Computed values

[r2SCAN+rVV10] a-WO3 with 4.1 OH/nm² (W native oxide model), bis(tert-butylimido)bis(dimethylamido)molybdenum adsorbed, cell footprint 1.46 nm² (remark: one patch of a glass that a learned potential made): shortest distance from the molecule's N to the surface's W = 2.20 angstrom, shortest distance from the molecule's Mo to the surface's O = 2.30 angstrom, maximum relative elongation of the molecule's Mo–N bonds on adsorption = 13 %, total Bader charge of the adsorbed molecule = 0.26 e
[LAK on r2SCAN geometries] amorphous InGaZnO4 of low density (5.24 g/cm³), Zn atom (bonded to 5 O; to 4 O without the defect; 2.89 Å from the defect) at interstitial H (charge +1; as a hydroxyl; nearest metals Ga at 2.5 Å, Zn at 2.5 Å, Zn at 2.9 Å, In at 3.1 Å and In at 3.4 Å) (remark: such values missed their lab check; a learned potential made the glass): ⁶⁷Zn quadrupolar coupling constant C_Q = 18.1 MHz
[PBEsol on rescaled r2SCAN geometries] WC (P-6m2, #187), freestanding 0.99 nm thick membrane with (0001) surface orientation, made, 7-atomic-layer slab with two W-terminated surfaces: Fermi-level DOS per atom = 0.222 states/(eV atom)
[r2SCAN+SOC] La2MgCu2 (P4/mbm), r2SCAN structure: Sharvin conductance per unit area through the (001) plane = 0.465 ×10¹⁵ S/m², Sharvin conductance per unit area through the (100) plane = 0.436 ×10¹⁵ S/m², Sharvin conductance per unit area through the (110) plane = 0.422 ×10¹⁵ S/m², Sharvin conductance per unit area through the (101) plane = 0.469 ×10¹⁵ S/m², Sharvin conductance per unit area through the (111) plane = 0.465 ×10¹⁵ S/m²
[transition-state theory on rev-vdW-DF2//r2SCAN+rVV10] amorphous Si3N4 surface with 4.3 NH2 nm⁻² and 4.3 NH nm⁻², reaction [C5H7O2]* + TiCl4 → Cl* + [C5H7O2]TiCl3 at a full inhibitor layer of acetylacetone (enol) (bound by Hacac + NH2* → C5H7O2* + NH3; 3.4 per nm²), in-plane cell area 1.16 nm², pressure of the gas 10 Pa (remark: not checked against measurements; its edge-sharing tetrahedra may be unusually reactive; one patch of a glass that a learned potential made; the slab has a lower form; with estimated vibrations): Arrhenius activation energy for desorption of the gaseous product at 250 °C = 0.77 eV, log10 of the first-order rate constant for desorption of the gaseous product in s⁻¹ at 250 °C = 12.0
[optB88-vdW//rev-vdW-DF2] the reaction Mo(N(CH3)2)(NH2)* + H* → Mo(NH2)* + HN(CH3)2* on Mo/N-terminated β-Mo2N(001) (remark: this method puts whole depositions too far uphill): reaction energy E_rxn, non-interacting separate adsorbates = 1.05 eV
[DD-PBE0] O-site N dopant in amorphous InGaZnO (In/Ga/Zn = 2/1/1), where the host O had bonds of 1.87 Å to Ga and 2.10 and 2.25 Å to In, Fermi level at the bottom of the conduction band, with respect to 1/2 N2 and 1/2 O2 (remark: a learned potential made the glass; not checked against measurements, and a related check on crystals missed; one site in one model): energy of formation for charge state +1 = 5.36 eV, energy of formation for charge state -1 = 3.47 eV
[PBEsol] substitutional Mn on the Ir site at the Σ3 (112)[1-10] symmetric tilt grain boundary of CsCl-type IrAl, 0.88 nm² per solute atom (remark: not checked against measurements): solute segregation energy to the energetically preferred site from a substitutional site in bulk IrAl (negative if bound) = 0.84 eV
[scalar-relativistic r2SCAN] isolated Sc⁰–Cr⁰ atom pair, lowest state found, referenced to the free atoms (remark: not checked against measurements): interaction energy ΔE_int at 1.8 Å = -0.187 eV, interaction energy ΔE_int at 2 Å = -0.530 eV
[r²SCAN] non-crystalline In–Ga–Zn oxide with [In]:[Ga]:[Zn] = 1:2:1, Ga atom (neighbours O at 1.81, 1.81 and 1.91 Å; H at 1.60 Å; nearest metal Zn at 2.72 Å; 1.6 Å from the defect) at an O vacancy holding two H (charge 0; as two H on metals; the missing O was bonded to 1 In, 2 Ga and 1 Zn; nearest metals Ga at 1.8 Å, Ga at 2.1 Å, In at 2.1 Å, Zn at 2.6 Å and Zn at 3.6 Å) (remark: not checked against measurements; a learned potential made the glass; with the core hole its sign may differ): Ga 1s binding energy shift in the initial-state approximation, relative to the Ga mean in the pristine film = 0.21 eV, initial-state Ga 1s core-level shift (CLS) from the same atom's binding energy in the pristine structure = 0.28 eV
[LAK ΔSCF on r2SCAN geometries] amorphous In2O3 (a-In2O3), O atom (of those within 4 Å) whose 1s level changes most at an O vacancy holding one H (charge +1) (remark: not checked against measurements; a learned potential made the glass; without the cell's charged background, about 0.2 eV higher per unit of positive charge; some sites include a lasting rearrangement of the glass): average O 1s binding energy shift of 12 sites with respect to the O average in the defect-free film = 0.06 eV, XPS binding-energy shift of O 1s from the oxygen average in the defect-free film (lowest value among 12 sites) = -0.40 eV, shift in O 1s core-electron binding energy (ΔCEBE) from the O average of the film without defects, maximum of 12 sites = 0.58 eV, O 1s ⟨ΔEb⟩ over the 7 sites with bonds to 3 In (zero at the mean O binding energy of the film without defects) = -0.08 eV, O 1s ⟨ΔEb⟩ over the 5 sites with bonds to 4 In (zero at the mean O binding energy of the film without defects) = 0.26 eV
[r²SCAN] interstitial H in the stack W(110)/amorphous HfO2/W(110), with 6.2 additional O/nm², N = 8.8×10¹³ cm⁻², 1.2 Å from the electrode's outermost plane at interface 1 (remark: one site in one model): defect-induced gain in Bader electrons of the electrode = -0.33, nearest-neighbor distance of the H atom, to W = 1.85 angstrom, net Bader charge of the H atom = -0.42 e
[r2SCAN+rVV10//rev-vdW-DF2] reaction Ru(C6H6)(chd)* → Ru(C6H6)* + chd* on Ru(0001) precovered with 10.1 H per nm², 1.59 nm² cell, chd: 1,3-cyclohexadiene (remark: the same calculation in rev-vdW-DF2 missed its lab check on clean surfaces' barriers; the search may have missed a lower arrangement of the layer; only an estimate, as no saddle converged): activation energy from the adsorbed reactant = 5.70 eV, energy of the activated complex relative to the reactant in the gas phase = 3.87 eV
[PBEsol+SOC + Landauer transport] Σ9 (111)/(-1-15)[1-10] asymmetric tilt grain boundary in bcc Ta (remark: the same calculation in r2SCAN missed its lab check; may depend on the cell's size): resistance-area product = 1.03 fΩ m², mean probability of electron backscattering into the (111) grain for incidence from that grain = 64.1 %, mean probability of electron backscattering into the (-1-15) grain for incidence from that grain = 65.0 %, Landauer–Büttiker conductance per unit area = 0.6297 ×10¹⁵ S/m²
[PBEsol on HSE06 geometries] Si, complex of a substitutional Pt impurity and an interstitial O atom (Pt_Si–O_i), charge +1, spin 1/2, about Cs symmetry, nucleus: Si with 4 Si at 2.35 to 2.37 Å, 5.89 Å from the atom with the most spin, mean of 2 alike (remark: probably depends on the cell's size): Voronoi atomic spin population ρ = 0.011 electrons
[optB88-vdW//rev-vdW-DF2] the reaction MoCp(CO)2(NO)* → Mo(CO)2(NO)* + (Cp)* on Mo(110) (remark: the same calculation in rev-vdW-DF2 missed its lab check; it probably has a faster way to split; DFT didn't follow the whole path): activation energy from the adsorbed reactant = 2.69 eV, energy of the activated complex relative to the reactant in the gas phase = -3.27 eV